First-principles data

formula	symmetry	system	functional	remark	result
trigonal Cu₂AlGaO₄	P-3m1, #164	neutral O self-interstitial (Oᵢ), 32-atom supercell, referenced to the pure elements	DFT (PBE)	doubtful: it includes the strain energy of another functional's geometry	formation energy 0.8 eV
MnBiInTe4	R3m	sheet, 1 layer	DFT (LDA)	doubtful: it includes the strain energy of another functional's geometry	formation energy -0.1 eV per atom
rhombohedral Co₄SbAs₃S₄	R3, #146	-	hybrid DFT (HSE06)	doubtful: it includes the strain energy of another functional's geometry	energy of mixing from CoSbS and CoAsS in the P213 structure 20.81 meV/atom
rhombohedral ordered In₁.₅Ga₀.₅O₃	R3, #146	neutral vacant In site (Va(In)) (site 1 of 3), 40-atom supercell, referenced to the pure elements	PBEsol+D3	doubtful: it includes the strain energy of another functional's geometry	formation energy 8.6 eV
orthorhombic ordered Si₀.₅Ge₀.₅ (1 0 0) surface	Imm2, #44	5.9 Å thick hydrogen-passivated film	DFT (PBE)	-	ionization potential 4.7 eV
ilmenite-type lithium niobate	-	neutral vacant Nb site (Va(Nb)), 40-atom supercell, referenced to the pure elements	DFT (LDA)	doubtful: it includes the strain energy of another functional's geometry	formation energy 17.5 eV
WMoO6	Pm	sheet, 2 layers	HSE06@PBE	-	computed band gap 2.2 eV
hexagonal indium nitride (11-20) surface	-	3.6 Å thick film	DFT (PBEsol)	-	ionization potential 5.5 eV
rhombohedral Ti₂N₂ClBr	R3m, #160	Te on the Cl site (Te(Cl)), site fraction 1/4	DFT (LDA)	doubtful: the moment doesn't fit the electron count, so bands are partly filled on this k-mesh	net spin moment of the cell 0.719 μB; largest spin moment on one atom 0.421 μB
monoclinic ordered Cd₀.₆Hg₀.₄Te	Cm, #8	-	DFT (PBE)	-	lattice constant a 8.128 Å; lattice constant b 4.694 Å; lattice constant c 19.35 Å
β-GaAlO3	C2/m	(001) surface, 16.8 Å film	DFT (PBE)	-	electron affinity 5.5 eV
hexagonal AgCu₂Sn (11-20) surface	P-6m2, #187	4.1 Å thick film	DFT (LDA)	-	surface energy 1.1 J/m²